3C-SiC in F-43m
functional: rev-vdW-DF2
E − E(P3m1): -793.2 meV per atom